B2 Mo1 O6 (C2, #5), (1 0 0) surface plane by r2SCAN meta-GGA => ionization energy 9.2 eV
WMo2O6 (P42/mnm) by r2SCAN+U => mean free path at which the normalized cumulative κ$_{ph}$ reaches 0.5 at 300 K in r²SCAN+U BTE calculations 119.0 nm, four-phonon scattering fraction for heat-carrying modes at 300 K from the Boltzmann transport equation with r2SCAN+U 3.0 %
Ag2 Cu1 P1 Se3 Te1 (Pmn2$_1$, #31) by r2SCAN meta-GGA => volume per atom 24 A^3/atom
KNb3O6(SeO3)2 (R32) by r2SCANh => total magnetic moment per atom 0.0 μB/atom